WMoO6 in P21/m, +2% biaxial strain in the (001) plane | GGA-PBE | longest distance from Mo to its first shell of neighbours 1.919 Å | strain normal to the (001) plane -1.621 %
orthorhombic MoW3S8 in Imm2, (010) biaxial strain, ε = +1% | PBE+D3(BJ) | longest distance from Mo to its first shell of neighbours 2.414 Å | strain normal to the (010) plane -0.317 %
orthorhombic MoW2O9 in Cmmm, (001) biaxial strain, ε = -0.5% | GGA-PBE | longest distance from Mo to its first shell of neighbours 1.916 Å | strain normal to the (001) plane 0.059 %
TaMo in Cmmm, +1.6% biaxial strain in the (001) plane | GGA-PBE | longest distance from Mo to its first shell of neighbours 2.885 Å | strain normal to the (001) plane -1.534 %
orthorhombic Mo3WS8 in Pmm2 | PBE+D3(BJ) | longest distance from Mo to its first shell of neighbours 2.406 Å
ZrMo3Te8 in Pm, at 2 GPa | rVV10 | longest distance from Mo to its first shell of neighbours 3.072 Å | change in volume -4.120 %
monoclinic Mo2Nb2Se5Te3 in Pm, uniaxial [001] strain of -0.8% | PBE+D3(BJ) | longest distance from Mo to its first shell of neighbours 2.722 Å | mean transverse strain 0.124 %
orthorhombic Mo2WTaP4 in Pmm2 | r²SCAN | longest distance from Mo to its first shell of neighbours 2.483 Å
TiMo3N2 in Imm2, +2% biaxial strain in the (001) plane | GGA-PBE | longest distance from Mo to its first shell of neighbours 2.181 Å | strain normal to the (001) plane -1.487 %
orthorhombic Mo2W5 in Fmmm, (001) biaxial strain, ε = -3% | GGA-PBE | longest distance from Mo to its first shell of neighbours 2.771 Å | strain normal to the (001) plane 2.464 %
orthorhombic MoWSn2Se8 in Imm2, uniaxial [001] strain of -2.4% | r²SCAN+rVV10 | longest distance from Mo to its first shell of neighbours 2.590 Å | mean transverse strain 0.688 %
monoclinic MoW in P2/m, (001) biaxial strain, ε = +3% | GGA-PBEsol | longest distance from Mo to its first shell of neighbours 2.805 Å | strain normal to the (001) plane -2.456 %
monoclinic MoWTe4 in Pm, (001) biaxial strain, ε = -1% | PBE+D3(BJ) | longest distance from Mo to its first shell of neighbours 2.844 Å | strain normal to the (001) plane 1.661 %
TaMoAs2I2 in Cm, -2% uniaxial strain along [010] | PBE+D3(BJ) | longest distance from Mo to its first shell of neighbours 2.780 Å | mean transverse strain 0.341 %
orthorhombic MoO3 in Cmcm, (010) biaxial strain, ε = +3% | rev-vdW-DF2 | longest distance from Mo to its first shell of neighbours 1.678 Å | strain normal to the (010) plane -3.478 %
monoclinic Ti2NbMoO8 in C2/m, under 8 GPa pressure | GGA-PBEsol | longest distance from Mo to its first shell of neighbours 2.009 Å | change in volume -3.165 %
orthorhombic MoTiSi2 in Pmm2, (001) biaxial strain, ε = +0.75% | r²SCAN | longest distance from Mo to its first shell of neighbours 3.140 Å | strain normal to the (001) plane -0.797 %
orthorhombic ReMo3S8 in Pmm2 | r²SCAN+D3(BJ) | longest distance from Mo to its first shell of neighbours 2.441 Å
monoclinic MoWS2Se2 in Pm, (001) biaxial strain, ε = -1% | PBE+D3(BJ) | longest distance from Mo to its first shell of neighbours 2.524 Å | strain normal to the (001) plane 0.387 %
monoclinic MoTi3Si4 in Pm, uniaxial [010] strain of +3% | GGA-PBE | longest distance from Mo to its first shell of neighbours 2.677 Å | mean transverse strain -1.012 %
orthorhombic MoReO6 in Pmm2, uniaxial [010] strain of -3% | GGA-PBEsol | longest distance from Mo to its first shell of neighbours 2.094 Å | mean transverse strain 0.584 %
orthorhombic Pt2Ir2Mo3W in Pmm2, uniaxial [010] strain of +2.4% | GGA-PBEsol | longest distance from Mo to its first shell of neighbours 2.809 Å | mean transverse strain -0.564 %
orthorhombic MoTi in Cmmm, uniaxial [010] strain of -1.6% | GGA-PBE | longest distance from Mo to its first shell of neighbours 3.193 Å | mean transverse strain 0.614 %
monoclinic MoSnS4 in P21/m, (001) biaxial strain, ε = -1% | PBE+D3(BJ) | longest distance from Mo to its first shell of neighbours 2.898 Å | strain normal to the (001) plane 0.792 %